orthorhombic C2 Cl4 N3 Sb1 (space group Cmcm, #63) / r²SCAN+D3(BJ) (remark: doubtful) / direction-averaged hole mass m_h (harmonic mean): 2.309 m0
C8H6BrN3O2 (space group P-1), +2.4% biaxial strain in the (001) plane, other dimensions held / r²SCAN+rVV10 / direction-averaged hole mass m_h (harmonic mean): 2.590 m0 / strain energy E_s: 1.252 meV/atom / average of the two in-plane principal stresses (tension taken as positive): 0.717 GPa
cubic calcium metasilicate perovskite (space group Pm-3m, #221), pressure: 9 GPa / GLLB-SC (remark: doubtful) / direction-averaged hole mass m_h (harmonic mean): 1.036 m0
orthorhombic In1 S6 Y3 (space group Cmc2₁, #36), uniaxial [100] strain of -1.5% / DFT-PBEsol (remark: doubtful) / direction-averaged hole mass m_h (harmonic mean): 0.594 m0